r2SCAN+rVV10 gives a single Co adatom on W(1 ML, pseudomorphic)/Ru(0001) (remark: not checked against measurements; functionals disagree on its spin; the added element's arrangement is assumed) an E_a for hopping along the fast-diffusion direction of 0.114 eV.